tetragonal IrPd3Sc2Si4 (space group P-4m2); r²SCAN; Ir-site V_zz -6.53 ×10²¹ V/m²; EFG asymmetry parameter η at the Ir site 0.00
monoclinic AuBiF8 (space group P2_1/m); r2SCAN+rVV10; Au-site V_zz 4.19 ×10²¹ V/m²; EFG asymmetry parameter η at the Au site 0.66
hexagonal CaIn2Pt3 (space group P6/mmm); r²SCAN; Pt-site V_zz -13.1 ×10²¹ V/m²; EFG asymmetry parameter η at the Pt site 0.30
tetragonal GaPt2ScSr (space group I-4m2); r²SCAN; Pt-site V_zz 31.5 ×10²¹ V/m²; EFG asymmetry parameter η at the Pt site 0.91
tetragonal Pt2TaTi (space group P4/mmm); r²SCAN; Ta-site V_zz -1.13 ×10²¹ V/m²; EFG asymmetry parameter η at the Ta site 0.20
orthorhombic Co2CrIr (space group Ama2); r²SCAN; Ir-site V_zz -10.4 ×10²¹ V/m²; EFG asymmetry parameter η at the Ir site 0.71
orthorhombic AuO2RbTl2 (space group Pnnm); r2SCAN+rVV10; Au-site V_zz -48.6 ×10²¹ V/m²; EFG asymmetry parameter η at the Au site 0.15; magnitude of the Au quadrupole coupling constant 643 MHz; max. NQR freq. (Au) 323 MHz
hexagonal Au3Ba2Ga6 (space group P-62m); r²SCAN; Au-site V_zz -3.62 ×10²¹ V/m²; EFG asymmetry parameter η at the Au site 0.62
Pd4Pt4Ag (space group I4/mmm); r²SCAN; Ag-site V_zz 0.41 ×10²¹ V/m²
Sc4MgC2Se (space group P-6m2); r²SCAN; Se-site V_zz 7.34 ×10²¹ V/m²
monoclinic IrTiZn3 (space group P2_1/m); r²SCAN; Ir-site V_zz 15.3 ×10²¹ V/m²; EFG asymmetry parameter η at the Ir site 0.24
monoclinic AgAu2Zn2 (space group C2/m); r²SCAN; Au-site V_zz -6.19 ×10²¹ V/m²; EFG asymmetry parameter η at the Au site 0.66; magnitude of the Au quadrupole coupling constant 81.8 MHz; max. NQR freq. (Au) 43.8 MHz
rhombohedral AuPdPt2 (space group R-3m); r²SCAN; Pd-site V_zz 0.32 ×10²¹ V/m²; magnitude of the Pd quadrupole coupling constant 5.08 MHz; max. NQR freq. (Pd) 1.53 MHz; Pt-site V_zz -5.34 ×10²¹ V/m²; EFG asymmetry parameter η at the Pt site 0.00
VNiPt (space group Pmmm); r²SCAN; Pt-site V_zz 10.9 ×10²¹ V/m²; EFG asymmetry parameter η at the Pt site 0.71
tetragonal Au4Ge3La2Zn (space group P-4m2); r²SCAN; La-site V_zz 4.66 ×10²¹ V/m²
tetragonal Hf2MnPt9 (space group P4/mmm); r²SCAN; Hf-site V_zz -0.95 ×10²¹ V/m²; magnitude of the Hf quadrupole coupling constant 77.4 MHz; max. NQR freq. (Hf) 16.6 MHz
triclinic F8Hg2KPd (space group P-1); r²SCAN; Hg-site V_zz -37.7 ×10²¹ V/m²; EFG asymmetry parameter η at the Hg site 0.45
tetragonal AuGeSrZn2 (space group I4mm); r²SCAN; Au-site V_zz -12.9 ×10²¹ V/m²; EFG asymmetry parameter η at the Au site 0.00
tetragonal Ca2Ge4Ir3Rh (space group P-4m2); r²SCAN; Rh-site V_zz 3.40 ×10²¹ V/m²
orthorhombic Au2PPd8 (space group Immm); r²SCAN; Au-site V_zz 1.44 ×10²¹ V/m²; EFG asymmetry parameter η at the Au site 0.76; magnitude of the Au quadrupole coupling constant 19.1 MHz; max. NQR freq. (Au) 10.4 MHz
BaPtSn (space group C2/m); r²SCAN; Pt-site V_zz 33.3 ×10²¹ V/m²; EFG asymmetry parameter η at the Pt site 0.52
Ba2LaAu6 (space group P6/mmm); r²SCAN; Au-site V_zz 29.3 ×10²¹ V/m²; EFG asymmetry parameter η at the Au site 0.34; magnitude of the Au quadrupole coupling constant 387 MHz; max. NQR freq. (Au) 197 MHz
orthorhombic Ca2PdPt2 (space group Immm); r²SCAN; Pt-site V_zz 28.1 ×10²¹ V/m²; EFG asymmetry parameter η at the Pt site 0.78
orthorhombic Au6Cu5Hf (space group Immm); r²SCAN; Hf-site V_zz 3.08 ×10²¹ V/m²; EFG asymmetry parameter η at the Hf site 0.98; magnitude of the Hf quadrupole coupling constant 251 MHz; max. NQR freq. (Hf) 48.2 MHz
Au2InBi2 (space group P63/mmc); r2SCAN+rVV10; Au-site V_zz -7.80 ×10²¹ V/m²; EFG asymmetry parameter η at the Au site 0.00; magnitude of the Au quadrupole coupling constant 103 MHz; max. NQR freq. (Au) 51.6 MHz
hexagonal Al3IrMg2 (space group P6_3/mmc); r²SCAN; Ir-site V_zz -19.2 ×10²¹ V/m²; EFG asymmetry parameter η at the Ir site 0.00
orthorhombic IrMgRh2 (space group Cmmm); r²SCAN; Ir-site V_zz 5.37 ×10²¹ V/m²; EFG asymmetry parameter η at the Ir site 0.71; magnitude of the Ir quadrupole coupling constant 106 MHz; max. NQR freq. (Ir) 57.2 MHz
monoclinic Ag3AuZn (space group C2/m); r²SCAN; Au-site V_zz -5.92 ×10²¹ V/m²; EFG asymmetry parameter η at the Au site 0.87; magnitude of the Au quadrupole coupling constant 78.4 MHz; max. NQR freq. (Au) 43.9 MHz
orthorhombic In4IrPtSr2 (space group Amm2); r²SCAN; Ir-site V_zz 15.4 ×10²¹ V/m²; EFG asymmetry parameter η at the Ir site 0.03; magnitude of the Ir quadrupole coupling constant 304 MHz; max. NQR freq. (Ir) 152 MHz; Pt-site V_zz 17.6 ×10²¹ V/m²; EFG asymmetry parameter η at the Pt site 0.18
TaMnIrPt (space group Pmmm); r²SCAN; Pt-site V_zz 4.88 ×10²¹ V/m²; EFG asymmetry parameter η at the Pt site 0.90
Y2Ir2In3 (space group C2/m); r²SCAN; Ir-site V_zz 12.3 ×10²¹ V/m²; EFG asymmetry parameter η at the Ir site 0.34; magnitude of the Ir quadrupole coupling constant 242 MHz; max. NQR freq. (Ir) 123 MHz
rhombohedral AgCa2O6Os (space group R3); r²SCAN; Os-site V_zz 9.75 ×10²¹ V/m²; EFG asymmetry parameter η at the Os site 0.00; magnitude of the Os quadrupole coupling constant 203 MHz; max. NQR freq. (Os) 101 MHz